First-principles data

I4/mcm W2B(001) on Cmce BaB2Se6(001) / r2SCAN+rVV10 (remark: this method failed a lab check: work of separation) / work of separation per unit area: 2.72 J m-2
RbN3 (100) deposited on Ge2Sb2Te5 (0001) / r2SCAN+rVV10 with HSE06 band edges / VBO (RbN3 − Ge2Sb2Te5): -1.59 eV / CBO (RbN3 − Ge2Sb2Te5): 3.64 eV
film of TiAlN2 (001) [rock salt (100)] on hexagonal CdS (10-10) / r2SCAN+rVV10 / minimum distance across the interface d_min: 2.46 Å / interface dipole barrier: -3.05 eV
film of ZrN (100) on NdPO4 (010) / r2SCAN+rVV10 (remark: this method failed a lab check: work of separation) / work of separation per unit area: 0.82 J m-2